Q: What does LAK on r²SCAN geometries give for a Zn atom (bonded to 4 O; 3.56 Å from the defect) at an O vacancy holding one H (charge +1; as H on metal; the missing O was bonded to 2 In and 1 Ga; nearest metals In at 2.1 Å, In at 2.3 Å, Ga at 2.7 Å, Zn at 3.0 Å and Ga at 3.2 Å) in amorphous phase of In-Ga-Zn-O with 2:1:3 cation stoichiometry (remark: such values missed their lab check; a learned potential made the glass; includes a lasting rearrangement of the glass)?
A: The quadrupole coupling C_Q of ⁶⁷Zn is 22.6 MHz.

Q: What does DFT (r2SCAN) give for a Zn atom (bonded to 4 O; 2.49 Å from the defect) (the higher in coupling of 2 such) at interstitial H (charge +1; as a hydroxyl; nearest metals Zn at 2.4 Å, Zn at 2.5 Å, Zn at 2.5 Å, Ga at 3.0 Å and Zn at 3.0 Å) in amorphous Ga-Zn oxide (Ga:Zn = 1:1) (remark: such values missed their lab check; a learned potential made the glass)?
A: The quadrupole coupling C_Q of ⁶⁷Zn is 11.3 MHz and the field-gradient asymmetry η is 0.82.

Q: What does DFT (r2SCAN) give for a Zn atom (with a share of the trapped electrons; neighbours O at 1.95, 1.95 and 2.25 Å; nearest metal Zn at 2.35 Å; 2.14 Å from the defect) at an O vacancy holding one H (charge -1; as H on metal; the missing O was bonded to 1 In and 3 Zn; nearest metals Zn at 1.9 Å, Zn at 2.0 Å, Zn at 2.1 Å, In at 2.6 Å and Zn at 3.1 Å) in In-Zn-O in the amorphous phase (In:Zn at. ratio 1:5) (remark: such values missed their lab check; a learned potential made the glass; metals trap two of the electrons, and in HSE06 such forms are almost never as stable as charge +1)?
A: The quadrupole coupling C_Q of ⁶⁷Zn is 31.9 MHz and the field-gradient asymmetry η is 0.81.

Task: estimate the DFT (r2SCAN) result for a Zn atom (neighbours O at 1.93, 1.95 and 1.98 Å; H at 1.87 Å; nearest metal Zn at 2.91 Å; 1.87 Å from the defect) at interstitial H (charge -1; as H on metal; nearest metals Zn at 1.9 Å, In at 1.9 Å, Zn at 1.9 Å, Zn at 3.2 Å and Zn at 3.2 Å) in In-Zn-O in the amorphous phase (In:Zn at. ratio 1:2) (remark: such values missed their lab check; a learned potential made the glass; usually not the lowest form at this charge; includes a lasting rearrangement of the glass).
Answer: quadrupole coupling C_Q of ⁶⁷Zn 25.2 MHz and field-gradient asymmetry η 0.36

Task: estimate the LAK on r²SCAN geometries result for a Zn atom (bonded to 4 O; 3.83 Å from the defect) at an O vacancy (charge +2; the missing O was bonded to 1 Ga and 2 Zn; nearest metals Zn at 2.2 Å, Zn at 2.3 Å, Ga at 2.7 Å, Ga at 3.1 Å and Zn at 3.3 Å) in Ga-Zn-O in the amorphous phase (Ga:Zn at. ratio 1:5) (remark: such values missed their lab check; a learned potential made the glass; includes a lasting rearrangement of the glass).
Answer: quadrupole coupling C_Q of ⁶⁷Zn 23.8 MHz